Computed values

[r2SCAN+rVV10] free-standing (101) slab of tetragonal (P42/nmc) Hf0.5Zr0.5O2 with 6 cation layers, indexed on a 3.6 × 3.6 × 5.2 Å cell, Hf and Zr in alternate planes, with 2 H2O taken up on each face, doped with 2 N for O and 1 O vacancy per 45 Å² cell, dopants in the middle layers (remark: not checked against measurements): solution energy (taking up NH3 and giving off H2O) = 2.751 eV per N